DFT results

orthorhombic LaCoIr (Imma) (P = 10 GPa) was studied in DFT-PBEsol, where its wavenumber of the lowest-lying optical phonon at the Brillouin zone centre (negative if imaginary) equals 71.74 1/cm. Within SevenNet-l3i5 (machine-learned potential), Cd2Hg2STe3 (R3m) is found to have a wavenumber of the lowest-lying optical phonon at the Brillouin zone centre (negative if imaginary) of 18.21 1/cm. orthorhombic YSc₂AlN₄ (Pmmm) was studied in PET-OMat-S (machine-learned potential), where its wavenumber of the lowest-lying optical phonon at the Brillouin zone centre (negative if imaginary) equals -180.7 1/cm. Within DFT-PBEsol, cubic CrFe₄Rh (F-43m) (remark: doubtful) is found to have a wavenumber of the lowest-lying optical phonon at the Brillouin zone centre (negative if imaginary) of 117.7 1/cm.